r2SCAN with semicore states gives a Ga atom (bonded to 4 O at 1.81 to 1.86 Å) in low-density amorphous InGaZnO4 (5.24 g/cm³) (pristine structure from quench run 5) (remark: such values missed their lab check; a learned potential made the glass) a quadrupole coupling C_Q of ⁷¹Ga of -15.4 MHz.